compound; theory; remark; standard deviation among sites of the lowest single-hop barrier for hydrogen hopping from a metal to a hydroxyl, charge state -1 [eV]
interstitial H in amorphous In-Zn oxide (In:Zn = 2:1); DD-PBE0; "a learned potential made the glass; not checked against measurements; only 9 of 32 sites gave a value; in r2SCAN it would probably ionise first at most sites; a larger cell would probably lower r2SCAN's barrier at most sites"; 0.38